Simulation summary

Calculations on tetragonal YbCo2Si2 (space group I4/mmm) with r2SCAN meta-GGA yield a g(E_F) of 0.81 per eV per atom.